DFT results

[PBE] VTaS5 (space group Pm, no. 6): volume = 27.0 Å³/atom
[PBE] NbBiLi2Se6 (space group P4/m, no. 83), at 0.5 GPa: density of states within about 0.2 eV of the Fermi level = 0.344 states/eV per atom
[LDA] GeSiCSn (space group Pmn21, no. 31), +1% uniaxial strain along [001]: energy relative to the unstrained cell = 0.759 meV/atom, uniaxial stress, positive in tension = 1.399 GPa
[SevenNet-l3i5 (machine-learned potential)] tetragonal silicon disulfide, -4.5% uniaxial strain along [100]: energy relative to the unstrained cell = 5.102 meV/atom, uniaxial stress, positive in tension = -1.506 GPa
[r2SCAN] FePtBO4 (space group Pnma, no. 62): largest spin moment on one atom = 4.090 μB
[r2SCAN] NbTiBa2O6 (space group P4/mmm, no. 123), on the lattice of Sr2TiNbO6: density of states at the Fermi level = 0.201 states/eV per atom
[r²SCANh] MgGeSb2 (space group Pna21), -0.5% biaxial strain in the (001) plane: calculated smallest direct gap = 1.258 eV
[PBEsol] Ta3NbSi4 (space group Pmm2, no. 25): volume = 15.6 Å³/atom
[PBEsol] potassium disilicate (space group I41/a, no. 88), -1% biaxial strain in the (110) plane (remark: doubtful): hole mass (harmonic mean over directions) = 5.246 m_e
[BLYP] Fe5W3 (space group Im-3m), on the lattice of Mo5W3: magnetic moment = 1.33 μB/atom
[rigid-ion Morse (force field)] Ti3SiO8 (space group C2/m, no. 12): volume = 9.9 Å³/atom
[SCAN] Pb2LaNbO6 (space group Fm-3m): calculated band gap = 1.90 eV